Computed values

Task: estimate the rSCAN result for ordered Ge0.5Si0.5O2(010) surface (Cmmm, orthorhombic) (t_film = 15.3 Å).
Answer: VBM depth below vacuum 8.09 eV

Q: What does PBEsol give for the (010) surface of Au2O3 (gold sesquioxide) (Fdd2, orthorhombic) (t_film = 12.8 Å)?
A: The VBM depth below vacuum is 6.56 eV.